Calculated properties

wurtzite AlN, vacant Al site adjacent to substitutional Y on the Al site, charge -2, spin 1/2, about Cs symmetry, nucleus: Al with 5 N at 1.86 to 2.23 Å, 1.86 Å from the atom with the most spin by HSE06 (remark: the isotropic part lacks core polarization) → smallest-magnitude principal value of the ²⁷Al hyperfine tensor -30.7 MHz, intermediate-magnitude principal value of the ²⁷Al hyperfine tensor -32.4 MHz, principal ²⁷Al hyperfine coupling of largest magnitude -33.8 MHz
sapphire (Al₂O₃), substitutional Hf on the Al site adjacent to substitutional Ca on the Al site, charge -1, spin 1/2, about C3 symmetry, nucleus: Al with 6 O at 1.81 to 2.01 Å, 2.9 Å from the atom with the most spin, mean of 3 alike by HSE06 (remark: the isotropic part lacks core polarization) → smallest-magnitude principal value of the ²⁷Al hyperfine tensor 9.12 MHz, intermediate-magnitude principal value of the ²⁷Al hyperfine tensor 9.34 MHz, principal ²⁷Al hyperfine coupling of largest magnitude 10.7 MHz
HfSiO₄ (I4₁/amd, No. 141), antisite Si on the Hf sublattice adjacent to substitutional Al on the Si site, charge -2, spin 1/2, about C1 symmetry, nucleus: Al with 4 O at 1.72 to 1.75 Å, part of the defect, 3.34 Å from the atom with the most spin by HSE06 (remark: the isotropic part lacks core polarization) → smallest-magnitude principal value of the ²⁷Al hyperfine tensor 0.77 MHz, intermediate-magnitude principal value of the ²⁷Al hyperfine tensor 1.06 MHz, principal ²⁷Al hyperfine coupling of largest magnitude 2.89 MHz
bixbyite In₂O₃, substitutional Al on the In site adjacent to substitutional Al on the In site, charge +1, spin 1/2, on the In site with 6 O at a mean 2.18 Å and the In site with 6 O at a mean 2.19 Å, about C1 symmetry, nucleus: Al with 5 O at 1.84 to 1.95 Å, part of the defect, 2.85 Å from the atom with the most spin by HSE06 (remark: the isotropic part lacks core polarization) → smallest-magnitude principal value of the ²⁷Al hyperfine tensor -1.92 MHz, intermediate-magnitude principal value of the ²⁷Al hyperfine tensor -3.46 MHz, principal ²⁷Al hyperfine coupling of largest magnitude -3.50 MHz